DFT results

Compound, Symmetry, Theory, Formation energy per atom [eV per atom], experimental value
BeCl₂, #115, r²SCAN+rVV10, -1.68, BeCl2 (phase not stated): formation enthalpy -468.6 kJ/mol (298 K)
SnSbSe₂F, #11, HSE06+D3, -0.87, -
Fe₅AlB₂, #140, DFT-r2SCAN, -0.16, -
Ag₃PSe₄, #121, DFT-HSE06, -0.19, -
Be₂Zn₇As₆, #2, DFT-r2SCAN, -0.17, -
AgNO₃, #19, HSE06+D3, -0.23, AgNO3 (Pbca): formation enthalpy -123.02 kJ/mol (standard enthalpy)
HgCdAs₂P₂, #7, r²SCAN+rVV10, -0.04, -
GaSiPN₄, #9, DFT-r2SCAN, -0.82, -
Ca₄TlPb₃, #139, DFT-r2SCAN, -0.61, -
Cs₄NiPdBiP₃, #38, DFT-r2SCAN, -0.58, -
RuAs, Pnma, DFT-r2SCAN, -0.31, -
Tl₂Cd₂O₃, #14, DFT-HSE06, -0.62, -